{"compound": "GaSe multilayer of 4 layers with stacking sequence AbbA, BccB, CbbC, BccB", "system": "stacking listed bottom to top, anions in uppercase", "method": "r2SCAN+rVV10", "lattice parameter fixed to that of the isolated monolayer [Å]": 3.751}
{"compound": "diamond-cubic Ge", "system": "complex of an O interstitial and a monovacancy, spin magnetic moments of 0 and 1 μB in charge states 0 and -1, respectively", "method": "r²SCAN", "remark": "depends on the cell's size; such energies were too low in their lab check", "vertical luminescence energy for conduction-band electron capture, initial defect charge 0 [eV]": 0.22, "vertical photoionization energy for electron emission from charge state -1 [eV]": 0.36, "vertical emission energy for radiative hole capture at charge state -1 [eV]": 0.09, "vertical photoionization energy for hole emission from charge state 0 [eV]": 0.22}
{"compound": "α-Al2O3", "space_group": "R-3c, No. 167", "system": "Ta on the Al site, charge -1, spin 3/2, about C3 symmetry, nucleus: Al with 6 O at 1.81 to 1.98 Å, 3.55 Å from the atom with the most spin, mean of 3 alike", "method": "HSE", "e²qQ/h of ²⁷Al [MHz]": -4.42, "asymmetry of the EFG tensor": 0.57, "net spin within the atom's Voronoi cell [electrons]": 0.005, "local s-channel spin population (PAW-sphere projection) [electrons]": 0.002, "l = 1 component of the spin population in the atom's PAW sphere [electrons]": 0.002, "atomic d spin population ρd (PAW sphere) [electrons]": 0.001}
{"compound": "dissociation of RhCl(CO)2* into RhCl(CO)* and CO* on the Rh(211) surface precovered with CO at 7.5 nm⁻²", "system": "simulation cell of 1.07 nm² in the surface plane", "method": "rev-vdW-DF2", "remark": "this method missed its lab check on clean surfaces' barriers; the saddle has no imaginary mode on a rigid slab; the saddle is mainly another motion than the bond's breaking", "barrier height from the adsorbed reactant to the transition state [eV]": 0.08, "ETS(covered) − ETS(clean), both relative to the gas phase [eV]": 0.93}